Calculations on a single oxygen vacancy near the interface between (100)-oriented orthorhombic Hf0.5Zr0.5O2 and the amorphous SiO2 beneath it (4.5 Å from interface 2 on the o-Hf0.5Zr0.5O2 side, site with 1 Hf and 2 Zr neighbours) with HSE (remark: one site in one model; this method missed its lab check) yield a transition level above valence band of orthorhombic Hf0.5Zr0.5O2 (+2/+1) of 3.67 eV, a transition level below conduction band of orthorhombic Hf0.5Zr0.5O2 (+2/+1) of 1.90 eV, a transition level above valence band of amorphous SiO2 (+2/+1) of 4.06 eV, a transition level below conduction band of amorphous SiO2 (+2/+1) of 3.41 eV, a transition level above valence band of orthorhombic Hf0.5Zr0.5O2 (+1/0) of 4.03 eV and a transition level below conduction band of orthorhombic Hf0.5Zr0.5O2 (+1/0) of 1.54 eV.
With r²SCAN, we obtain for vacancy-mediated migration of W in HfN (hafnium nitride) in Fm-3m (substitutional on the Hf site, paired with V_Hf) a Bader charge of W (at the transition state) of 1.32 e, a magnetic moment of W (at the transition state) of 0.27 μB, a relaxation volume (at the transition state) of 2.9 Å³ and a shortest W-N distance (at the transition state) of 1.95 Å.
With r2SCAN ΔSCF on r2SCAN+rVV10 geometries, we obtain for an O atom (in C9H24HfN3O3; bonded to O and C; accepting 2 H bonds from O) of the adsorbed product of the step O-Hf(NEtMe)3* + O3 → O-Hf(NEtMe)2(NMeCHMe-OOOH)* (earlier: Hf(NEtMe)4 binds at O-H and loses NEtMe as HNEtMe) on α-cristobalite SiO2(101) with 4.9 single silanols per nm² (coverage 0.61 per nm²) (remark: not checked against measurements; the product may have lower forms) an initial-state part of the O 1s shift (relative to O bonded to O in gaseous O3) of -0.94 eV.
With scalar-relativistic r2SCAN, we obtain for an isolated pair of neutral Ar and Hf atoms (lowest electronic state found, relative to the separate atoms) (remark: not checked against measurements; lacks spin-orbit coupling, which matters here) an interaction energy (1 Å apart) of 140.6 eV, an interaction energy (1.1 Å apart) of 93.29 eV, an interaction energy (1.2 Å apart) of 62.35 eV, an interaction energy (1.3 Å apart) of 42.42 eV, an interaction energy (1.4 Å apart) of 29.15 eV and an interaction energy (1.5 Å apart) of 20.12 eV.
With G₀W₀@r2SCAN + r2SCAN relaxation energies, we obtain for Ca on Si's site in diamond cubic Si in Fd-3m (remark: a charge may not be stable; not converged with the cell's size; not checked against measurements) a transition level above valence band (+2/+1) of 0.04 eV, a transition level above valence band (+1/0) of 0.61 eV, a transition level above valence band (0/-1) of 0.75 eV and a transition level above valence band (-1/-2) of 1.17 eV.
With PBE0-D3(BJ) on r2SCAN+rVV10 geometries, we obtain for the reaction Si-O + H2O → Si-OH + H-O of one molecule with one Si-O bond in H-free amorphous silicon oxycarbide with 9 at.% C (Si42C10O64 model) (scission of a representative 1.63 Å bond, with 3 O and 1 C around the attacked silicon and 2 Si subtending 139° at the leaving oxygen) (remark: barely checked against measurements; the glass is a bond-switching model; other bonds change too; probably about 0.2 eV too low, to judge by coupled cluster on molecules; the highest of 3 saddles) a transition-state energy (relative to the free gas and the empty glass) of 2.04 eV.
With r2SCAN+rVV10//rev-vdW-DF2, we obtain for the dissociation step Al(CH3)3(ad) → Al(CH3)2(ad) + CH3(ad) on Rh(111) precovered with 3.0 × 10¹⁴ CH3/cm² (A = 1.01 nm²) (remark: the same calculation in rev-vdW-DF2 missed its lab check on clean surfaces' barriers; the layer rearranges into a higher form than its reference, and a lower one may exist; the search may have missed a lower arrangement of the layer; only an estimate, as no saddle converged; the slab's lower magnetic state isn't used) an activation barrier from the adsorbed reactant of 0.29 eV, an energy of the transition state relative to the gas-phase reactant of -2.09 eV and an energy of the transition state less that on the clean surface, both relative to the gas of 0.55 eV.
With ωB97M-V/SMD//B3LYP-D4 with no outer waters, we obtain for the aqueous equilibrium [WOF2(OH)(H2O)2] + HF ⇌ [WOF3(H2O)2] + H2O (remark: not checked against measurements, and ωB97M-V/SMD's mean absolute error on binding constants is 8.1 log units) a log10 of the equilibrium constant at 25 °C of 6.7 and a standard Gibbs energy of reaction at 25 °C of -38.3 kJ/mol.
With rev-vdW-DF2, we obtain for AlH3Br* on Al-terminated Al3Ti(110) (remark: some starts fell apart, so it may be short-lived) a net Bader charge on the adsorbate of -1.80 e, a work function change on adsorption (one adsorbate per 1.4 nm²) of 0.32 eV and a highest harmonic wavenumber of the adsorbate of 1299 cm-1.
Calculations on bcc Mo(211) with one adsorbed F atom per cell (146 Å² surface cell) with PBEsol + Boltzmann transport (remark: the same calculation in r2SCAN missed its lab check) yield a diffuseness 1 - p of electron scattering (share of drift momentum lost, 0 if specular) of 0.505, an added resistivity times thickness per surface of a thick film (averaged over current directions) of 5.62 μΩ cm nm, an added resistivity times thickness per surface of a thick film (current along [1-1-1]) of 4.77 μΩ cm nm, an added resistivity times thickness per surface of a thick film (current along [01-1]) of 6.48 μΩ cm nm, a diffuse-scattering cross-section per defect of 11.4 Å² and a rise in resistivity times thickness over the clean surface's, scaled to one defect per nm² of 1.27 μΩ cm nm.
With RPBE//rev-vdW-DF2, we obtain for the decomposition of adsorbed CH3Cl to adsorbed CH3 and adsorbed Cl on silicon-terminated TiSi(210) (indexed with b < c < a) (remark: not checked against measurements) a reaction energy (each species adsorbed separately) of -0.95 eV.
With ωB97M-V//ωB97X-D3(BJ), we obtain for gaseous c-C3F6 (name: hexafluorocyclopropane) a C 2p share of the extra electron's orbital in the relaxed anion of 49 %, a F 2p share of the extra electron's orbital in the relaxed anion of 37 %, a F 2s share of the extra electron's orbital in the relaxed anion of 6 %, a share of the extra electron's orbital in the relaxed anion that lies outside the free atoms' occupied shells of 8 % and a root-mean-square radius of the extra electron's orbital in the relaxed anion of 1.7 Å.
With RPBE ΔSCF on r2SCAN+rVV10 geometries, we obtain for an S atom (bonded to H and C, and to Ti of the surface) of intact adsorbed MeSH on TiSi2(001) (Strukturbericht C54, clean surface) (surface coverage 0.64 nm⁻²) (remark: its lab check passed, but had no case like this; the thin slab distorts; the surface is metastable, as it has a lower form) a core-level S 2p3/2 binding energy (from the Fermi level, calibrated to one measured line) of 163.98 eV.
With LAK on r2SCAN geometries, we obtain for an O atom (bonded to 2 Ga and 1 Zn; 3.63 Å from the defect) at interstitial H (charge -1; as a hydroxyl; nearest metals Zn at 2.6 Å, In at 2.7 Å, Ga at 2.7 Å, Zn at 2.8 Å and Ga at 2.9 Å) in InGaZnO4 (amorphous, low density, 4.75 g/cm³) (remark: such values missed their lab check; a learned potential made the glass; metals trap two of the electrons, and in HSE06 such forms are almost never as stable as charge +1; includes a lasting rearrangement of the glass; the sign means little, as η is near 1) a quadrupole coupling C_Q of ¹⁷O of 3.94 MHz.
Calculations on O_As point defect close to the Al2O3/In0.5Ga0.5As(001) interface, As-terminated on the In0.5Ga0.5As side (interface 1 (Al2O3 on the upper As-terminated In0.5Ga0.5As(001) face), 4.4 Å into the In0.5Ga0.5As) with HISS (remark: one site in one model; includes a wider rearrangement of the stack; the same calculation in HSE06 missed its lab check) yield a transition level above valence band of In0.5Ga0.5As (+1/-1) of 0.60 eV.
Calculations on the reaction SiH3CH3(g) → SiH2CH3* + H* (dissociative adsorption; SiH2CH3 goes to the C atom and H to the Si atom) at an atom of a step's edge and the lower terrace's nearest (bare Si and bare C) on otherwise H-covered 4H-SiC(000-1) with bilayer steps (2.62 nm² cell) with rev-vdW-DF2//r2SCAN+rVV10 (remark: not checked against measurements) yield an adsorption energy before reaction (negative if bound) of -0.69 eV, a reaction energy (from the separated reactants to the product) of -2.61 eV and a reaction energy (from the separated reactants to the product, at the best site found) of -3.33 eV.
Calculations on the O–I bond in gas-phase IO with r2SCAN-D4//ωB97X-D3(BJ) (remark: not checked against measurements) yield a bond dissociation energy at 0 K of 2.49 eV.
Calculations on an isolated neutral H–Na atom pair (state: lowest found, energy reference: free atoms) with scalar-relativistic Hartree-Fock (remark: not checked against measurements) yield an interaction energy (0.05 Å apart) of 2339.2 eV, an interaction energy (0.07 Å apart) of 1511.2 eV, an interaction energy (0.1 Å apart) of 920.5 eV, an interaction energy (0.125 Å apart) of 657.5 eV, an interaction energy (0.15 Å apart) of 488.6 eV and an interaction energy (0.2 Å apart) of 289.6 eV.
Calculations on N on O's site in amorphous In-Ga-Zn oxide (In:Ga:Zn = 4:1:1) (at an O site originally bonded to Ga at 2.00 Å, Zn at 2.07 Å, In at 2.27 Å, In at 2.30 Å) with HISS (remark: a learned potential made the glass; not checked against measurements, and a related check on crystals missed; a single hole may be bound too weakly; one site in one model; includes a lasting rearrangement of the glass) yield an effective correlation energy U of -0.52 eV.
With r²SCAN, we obtain for TlCu2Te2 in I4/mmm (crystal structure from r2SCAN) a mean Fermi velocity of 5.87 ×10⁵ m/s.
Calculations on the ring-opening step cyclo[C(C)CHCHC(CC)CHCH]* -> CHCHC(CC)CHCHCC* on the Ru(0001) surface with r2SCAN+rVV10//rev-vdW-DF2 (remark: the same calculation in rev-vdW-DF2 missed its lab check) yield an activation barrier from the adsorbed reactant of 1.28 eV.
With r²SCAN, we obtain for H in an interstitial position neighboring a Zr vacancy (H_i–V_Zr) in ordered Hf0.5Zr0.5O2 in Pc (polar orthorhombic phase, alternating Hf/Zr (001) layers, charge state -3) (remark: such values missed their lab check, which had only other elements; the frozen core may make Hf's shifts 10 to 20% too large) an initial-state Hf 4f binding-energy shift from the perfect crystal (one atom 3.2 Å from the defect's centre) of -0.27 eV, an initial-state Hf 4f binding-energy shift from the perfect crystal (one atom 3.4 Å from the defect's centre) of -0.59 eV, an initial-state Hf 4f binding-energy shift from the perfect crystal (one atom 3.7 Å from the defect's centre) of -0.72 eV and an initial-state Hf 4f binding-energy shift from the perfect crystal (one atom 3.8 Å from the defect's centre) of -0.53 eV.
Calculations on Zn in an interstitial position (Zn_i) in rutile tin dioxide in P4_2/mnm with HSE (remark: a further charge may be stable; a lower state may be missing; this method missed its lab check) yield a highest stable charge of 2 e and a lowest stable charge of 0.00 e.
With HSE, we obtain for a substitutional Ir impurity (IrC) in diamond (carbon) (global-minimum configuration found for each charge state) a lowest principal value of the elastic dipole (positive if it expands the crystal) (charge -1, Fermi level at the valence band top) of 36.0 eV, a middle principal value of the elastic dipole (positive if it expands the crystal) (charge -1, Fermi level at the valence band top) of 36.0 eV and a highest principal value of the elastic dipole (positive if it expands the crystal) (charge -1, Fermi level at the valence band top) of 51.9 eV.